Calculated properties

The (100) surface of CuAsSe2 (Pna21) (7.6 Å film) was studied in EV93, where its valence band maximum below the vacuum level equals 4.63 eV.

The point defect Cd<sub>Al</sub> (site 1 of 2) in Al<sub>2</sub>GaInS<sub>6</sub> (No. 146) (substituted fraction x = 1/6) was studied in PBEsol (remark: doubtful: the moment doesn't fit the electron count, so bands are partly filled on this k-mesh), where its net μ<sub>spin</sub> per cell equals 0.719 μB and its maximum atom-resolved spin moment equals 0.047 μB.